Relaxed structures from a DFT study of AlHCp adsorbed on Al/Cu-terminated θ-CuAl2(101)

They can include metastable forms and reference structures, such as a clean host or a free molecule. Learned potentials proposed many of the starting structures, and made any amorphous part.

A slab (Al49C5Cu24H6), relaxed in rev-vdW-DF2 with the first 30 atoms held:
84
Lattice="12.0884 0 0 -3.0221 11.6434 0 0 0 22.5" pbc="T T F"
Al 3.979 2.763 6
Al 10.023 2.763 6
Al 0.957 6.644 6
Al 7.001 6.644 6
Al -2.065 10.525 6
Al 3.979 10.525 6
Cu 0 1.254 6.348
Cu 6.044 1.254 6.348
Cu 3.022 5.135 6.348
Cu 9.066 5.135 6.348
Cu 0 9.016 6.348
Cu 6.044 9.016 6.348
Al 0.957 3.626 6.696
Al 7.001 3.626 6.696
Al 3.979 7.507 6.696
Al 10.023 7.507 6.696
Al 0.957 11.388 6.696
Al 7.001 11.388 6.696
Al 2.065 1.235 7.896
Al 8.11 1.235 7.896
Al -0.957 5.116 7.896
Al 5.088 5.116 7.896
Al 2.065 8.997 7.896
Al 8.11 8.997 7.896
Cu 3.022 3.607 8.244
Cu 9.066 3.607 8.244
Cu 0 7.488 8.244
Cu 6.044 7.488 8.244
Cu 3.022 11.369 8.244
Cu 9.066 11.369 8.244
Al 5.044 2.068 8.586
Al 11.125 2.075 8.605
Al 2.052 5.983 8.563
Al 8.086 5.968 8.586
Al 5.062 9.84 8.595
Al -0.967 9.851 8.583
Al 0.98 3.606 9.711
Al 10.037 7.459 9.734
Al 7.004 3.556 9.75
Al 3.993 7.453 9.759
Al 0.961 11.337 9.789
Al 7.011 11.307 9.763
Cu 9.042 2.03 10.139
Cu -0.026 5.916 10.139
Cu 6.033 5.911 10.14
Cu 9.047 9.785 10.147
Cu 2.987 2.035 10.162
Cu 2.992 9.801 10.15
Al 0.991 0.438 10.445
Al 7.021 0.463 10.503
Al 3.997 4.349 10.509
Al 10.043 4.35 10.498
Al 0.958 8.249 10.504
Al 7.01 8.24 10.5
Al 2.063 5.897 11.542
Al 11.047 1.926 11.63
Al 5.063 1.978 11.581
Al -1.002 9.733 11.632
Al 8.049 5.856 11.652
Al 5.033 9.736 11.654
Cu 9.073 0.4 12.037
Cu 0.041 4.276 12.026
Cu 6.066 4.287 12.036
Cu 3.048 8.178 12.046
Cu 9.068 8.183 12.04
Cu 3.039 0.401 12.123
Al 1.553 2.41 12.214
Al 7.707 2.495 12.336
Al -1.411 6.385 12.278
Al 4.703 6.389 12.324
Al 1.653 10.227 12.368
Al 7.685 10.249 12.351
H 2.27 1.345 13.365
Al 0.493 5.195 14.093
H 2.041 7.432 15.196
H 3.175 4.985 15.296
C 1.557 6.52 15.54
C 2.156 5.226 15.594
C 1.17 4.302 16.041
C 0.202 6.394 15.964
H -0.531 7.196 16.001
H 1.305 3.229 16.152
C -0.04 5.023 16.267
H -0.988 4.596 16.586

A slab (Al49C5Cu24H6), relaxed in rev-vdW-DF2 with the first 30 atoms held:
84
Lattice="12.0884 0 0 -3.0221 11.6434 0 0 0 22.5" pbc="T T F"
Al 3.979 2.763 6
Al 10.023 2.763 6
Al 0.957 6.644 6
Al 7.001 6.644 6
Al -2.065 10.525 6
Al 3.979 10.525 6
Cu 0 1.254 6.348
Cu 6.044 1.254 6.348
Cu 3.022 5.135 6.348
Cu 9.066 5.135 6.348
Cu 0 9.016 6.348
Cu 6.044 9.016 6.348
Al 0.957 3.626 6.696
Al 7.001 3.626 6.696
Al 3.979 7.507 6.696
Al 10.023 7.507 6.696
Al 0.957 11.388 6.696
Al 7.001 11.388 6.696
Al 2.065 1.235 7.896
Al 8.11 1.235 7.896
Al -0.957 5.116 7.896
Al 5.088 5.116 7.896
Al 2.065 8.997 7.896
Al 8.11 8.997 7.896
Cu 3.022 3.607 8.244
Cu 9.066 3.607 8.244
Cu 0 7.488 8.244
Cu 6.044 7.488 8.244
Cu 3.022 11.369 8.244
Cu 9.066 11.369 8.244
Al 5.067 2.076 8.587
Al 11.115 2.07 8.6
Al 2.052 5.964 8.595
Al 8.08 5.961 8.596
Al -0.98 9.843 8.587
Al 5.076 9.856 8.587
Al 0.952 3.575 9.745
Al 3.987 7.477 9.733
Al 0.964 11.322 9.738
Al 7.008 3.569 9.755
Al 10.032 7.449 9.759
Al 7.019 11.33 9.766
Cu 9.069 2.044 10.141
Cu -0.023 5.929 10.138
Cu 3.01 9.81 10.149
Cu 9.056 9.805 10.147
Cu 3.011 2.056 10.161
Cu 6.017 5.916 10.162
Al 3.973 4.393 10.445
Al 0.959 0.517 10.536
Al 7.054 0.478 10.502
Al 10.038 4.368 10.509
Al 0.958 8.267 10.504
Al 7.008 8.257 10.514
Al 5.086 1.959 11.585
Al 8.068 5.869 11.636
Al -1.007 9.763 11.649
Al 11.142 2.02 11.684
Al 1.992 5.887 11.668
Al 5.056 9.759 11.651
Cu 3.041 0.432 12.004
Cu 9.119 0.436 12.047
Cu 0.014 4.313 12.028
Cu 3.033 8.204 12.033
Cu 9.087 8.178 12.036
Cu 6.045 4.29 12.07
Al 7.79 2.56 12.318
Al 1.9 2.779 12.34
Al 4.668 6.421 12.273
Al 1.656 10.296 12.332
Al 7.727 10.28 12.343
Al -1.357 6.391 12.355
H 3.061 3.426 13.492
Al 4.561 4.198 13.988
H 6.933 3.253 15.604
H 6.49 5.906 15.681
C 5.973 3.737 15.766
C 5.741 5.13 15.82
H 4.558 1.992 15.899
C 4.717 3.068 15.901
C 4.341 5.34 15.976
H 3.838 6.303 16.021
C 3.71 4.067 16.052
H 2.642 3.887 16.156

A slab (Al49C5Cu24H6), relaxed in rev-vdW-DF2 with the first 30 atoms held:
84
Lattice="12.0884 0 0 -3.0221 11.6434 0 0 0 22.5" pbc="T T F"
Al 3.979 2.763 6
Al 10.023 2.763 6
Al 0.957 6.644 6
Al 7.001 6.644 6
Al -2.065 10.525 6
Al 3.979 10.525 6
Cu 0 1.254 6.348
Cu 6.044 1.254 6.348
Cu 3.022 5.135 6.348
Cu 9.066 5.135 6.348
Cu 0 9.016 6.348
Cu 6.044 9.016 6.348
Al 0.957 3.626 6.696
Al 7.001 3.626 6.696
Al 3.979 7.507 6.696
Al 10.023 7.507 6.696
Al 0.957 11.388 6.696
Al 7.001 11.388 6.696
Al 2.065 1.235 7.896
Al 8.11 1.235 7.896
Al -0.957 5.116 7.896
Al 5.088 5.116 7.896
Al 2.065 8.997 7.896
Al 8.11 8.997 7.896
Cu 3.022 3.607 8.244
Cu 9.066 3.607 8.244
Cu 0 7.488 8.244
Cu 6.044 7.488 8.244
Cu 3.022 11.369 8.244
Cu 9.066 11.369 8.244
Al 5.067 2.076 8.586
Al 11.115 2.07 8.6
Al 2.053 5.964 8.596
Al 8.081 5.961 8.596
Al -0.979 9.843 8.587
Al 5.076 9.856 8.587
Al 0.952 3.574 9.745
Al 3.988 7.477 9.734
Al 0.964 11.322 9.739
Al 7.009 3.568 9.754
Al 10.032 7.449 9.759
Al 7.019 11.329 9.765
Cu 9.07 2.043 10.141
Cu -0.023 5.929 10.138
Cu 3.01 9.81 10.149
Cu 9.057 9.805 10.146
Cu 3.011 2.056 10.161
Cu 6.017 5.916 10.162
Al 3.973 4.393 10.444
Al 0.959 0.517 10.535
Al 7.055 0.476 10.501
Al 10.039 4.368 10.509
Al 0.959 8.267 10.504
Al 7.009 8.257 10.513
Al 5.087 1.958 11.584
Al 8.069 5.87 11.635
Al -1.006 9.763 11.649
Al 11.142 2.02 11.683
Al 1.991 5.886 11.667
Al 5.057 9.758 11.651
Cu 3.041 0.433 12.006
Cu 9.12 0.434 12.046
Cu 0.014 4.312 12.028
Cu 3.034 8.203 12.034
Cu 9.089 8.179 12.036
Cu 6.048 4.289 12.064
Al 7.789 2.555 12.319
Al 1.899 2.777 12.341
Al 4.666 6.416 12.274
Al 1.657 10.296 12.332
Al 7.728 10.28 12.343
Al -1.357 6.391 12.355
H 3.063 3.438 13.489
Al 4.57 4.186 13.984
H 7.19 4.106 15.53
H 5.514 1.992 15.718
C 6.123 4.157 15.731
C 5.235 3.039 15.802
H 5.736 6.352 15.805
C 5.359 5.335 15.873
C 3.921 3.541 16.025
C 3.99 4.963 16.036
H 3.017 2.944 16.108
H 3.15 5.643 16.154

A slab (Al49C5Cu24H6), relaxed in rev-vdW-DF2 with the first 30 atoms held:
84
Lattice="12.0884 0 0 -3.0221 11.6434 0 0 0 22.5" pbc="T T F"
Al 3.979 2.763 6
Al 10.023 2.763 6
Al 0.957 6.644 6
Al 7.001 6.644 6
Al -2.065 10.525 6
Al 3.979 10.525 6
Cu 0 1.254 6.348
Cu 6.044 1.254 6.348
Cu 3.022 5.135 6.348
Cu 9.066 5.135 6.348
Cu 0 9.016 6.348
Cu 6.044 9.016 6.348
Al 0.957 3.626 6.696
Al 7.001 3.626 6.696
Al 3.979 7.507 6.696
Al 10.023 7.507 6.696
Al 0.957 11.388 6.696
Al 7.001 11.388 6.696
Al 2.065 1.235 7.896
Al 8.11 1.235 7.896
Al -0.957 5.116 7.896
Al 5.088 5.116 7.896
Al 2.065 8.997 7.896
Al 8.11 8.997 7.896
Cu 3.022 3.607 8.244
Cu 9.066 3.607 8.244
Cu 0 7.488 8.244
Cu 6.044 7.488 8.244
Cu 3.022 11.369 8.244
Cu 9.066 11.369 8.244
Al 5.076 2.094 8.587
Al 11.109 2.081 8.587
Al 2.045 5.957 8.587
Al 8.094 5.951 8.6
Al -0.97 9.845 8.596
Al 5.058 9.842 8.596
Al 0.964 3.56 9.739
Al 10.018 7.456 9.745
Al 0.966 11.358 9.734
Al 7.019 3.567 9.766
Al 3.986 7.449 9.754
Al 7.01 11.33 9.759
Cu 3.01 2.048 10.149
Cu 9.056 2.043 10.147
Cu 6.048 5.925 10.141
Cu 9.043 9.811 10.138
Cu -0.011 5.937 10.161
Cu 2.995 9.797 10.162
Al 0.95 8.275 10.444
Al 0.959 0.505 10.504
Al 7.009 0.495 10.513
Al 4.033 4.359 10.502
Al 10.025 4.399 10.535
Al 7.016 8.249 10.509
Al 11.082 2.001 11.649
Al 2.065 5.84 11.583
Al 5.046 9.751 11.635
Al 5.056 1.997 11.651
Al 8.12 5.901 11.684
Al -1.031 9.768 11.668
Cu 3.034 0.442 12.034
Cu 9.088 0.417 12.036
Cu 0.019 4.314 12.005
Cu 6.097 4.317 12.047
Cu 9.079 8.194 12.027
Cu 3.025 8.17 12.065
Al 1.657 2.534 12.332
Al 7.727 2.518 12.343
Al 4.771 6.442 12.32
Al -1.127 6.656 12.34
Al 1.644 10.298 12.274
Al 7.709 10.273 12.355
H 0.035 7.315 13.488
Al 1.543 8.065 13.981
H 4.119 8.566 15.546
H 3.029 6.095 15.64
C 3.074 8.338 15.742
C 2.496 7.035 15.765
C 2.035 9.282 15.911
H 2.143 10.364 15.89
H 0.371 6.37 16.034
C 1.095 7.179 15.983
C 0.804 8.572 16.049
H -0.181 9.014 16.18

A slab (Al49C5Cu24H6), relaxed in rev-vdW-DF2 with the first 30 atoms held:
84
Lattice="12.0884 0 0 -3.0221 11.6434 0 0 0 22.5" pbc="T T F"
Al 3.979 2.763 6
Al 10.023 2.763 6
Al 0.957 6.644 6
Al 7.001 6.644 6
Al -2.065 10.525 6
Al 3.979 10.525 6
Cu 0 1.254 6.348
Cu 6.044 1.254 6.348
Cu 3.022 5.135 6.348
Cu 9.066 5.135 6.348
Cu 0 9.016 6.348
Cu 6.044 9.016 6.348
Al 0.957 3.626 6.696
Al 7.001 3.626 6.696
Al 3.979 7.507 6.696
Al 10.023 7.507 6.696
Al 0.957 11.388 6.696
Al 7.001 11.388 6.696
Al 2.065 1.235 7.896
Al 8.11 1.235 7.896
Al -0.957 5.116 7.896
Al 5.088 5.116 7.896
Al 2.065 8.997 7.896
Al 8.11 8.997 7.896
Cu 3.022 3.607 8.244
Cu 9.066 3.607 8.244
Cu 0 7.488 8.244
Cu 6.044 7.488 8.244
Cu 3.022 11.369 8.244
Cu 9.066 11.369 8.244
Al 5.044 2.068 8.586
Al 11.126 2.075 8.605
Al 2.052 5.983 8.562
Al 8.086 5.968 8.586
Al 5.062 9.84 8.595
Al -0.966 9.851 8.583
Al 0.981 3.606 9.712
Al 10.037 7.459 9.735
Al 7.004 3.556 9.75
Al 3.993 7.453 9.758
Al 0.961 11.336 9.789
Al 7.011 11.307 9.763
Cu 9.042 2.03 10.139
Cu -0.026 5.916 10.139
Cu 6.034 5.911 10.14
Cu 9.047 9.785 10.147
Cu 2.987 2.035 10.162
Cu 2.992 9.801 10.15
Al 0.991 0.438 10.445
Al 7.021 0.463 10.503
Al 3.998 4.349 10.509
Al 10.043 4.35 10.499
Al 0.958 8.248 10.504
Al 7.01 8.239 10.5
Al 2.064 5.896 11.541
Al 11.047 1.926 11.631
Al 5.064 1.977 11.581
Al -1.002 9.733 11.631
Al 8.049 5.856 11.652
Al 5.033 9.736 11.654
Cu 9.073 0.4 12.037
Cu 0.042 4.276 12.027
Cu 6.066 4.287 12.035
Cu 3.049 8.178 12.045
Cu 9.069 8.183 12.04
Cu 3.04 0.401 12.123
Al 1.552 2.409 12.215
Al 7.707 2.494 12.336
Al -1.41 6.385 12.279
Al 4.703 6.388 12.325
Al 1.653 10.226 12.368
Al 7.685 10.249 12.351
H 2.27 1.344 13.365
Al 0.503 5.2 14.091
H 2.234 7.313 15.167
H 3.137 4.776 15.343
C 1.664 6.458 15.524
C 2.141 5.117 15.618
C 0.297 6.467 15.927
H -0.359 7.335 15.933
C 1.067 4.299 16.07
H 1.101 3.221 16.209
C -0.074 5.133 16.26
H -1.062 4.804 16.572
